## Cu2LaBaSb2 [P-3m1]
DFT (r2SCAN) results
density of states within about 0.2 eV of the Fermi energy: 0.495 states/eV per atom
polarization-averaged intraband plasma energy: 2.140 eV
unscreened plasma energy in the basal plane: 2.617 eV
direction-averaged resistivity scaling figure of merit (ρ0λ): 34.33 10⁻¹⁶ Ω m²
(ρλ)_ab: 23.00 10⁻¹⁶ Ω m²

## BaSrPt [I4mm], on the lattice of BaSrCu
DFT (PBEsol) results
density of states within about 0.2 eV of the Fermi energy: 0.629 states/eV per atom
free-carrier plasma energy in the c direction: 2.369 eV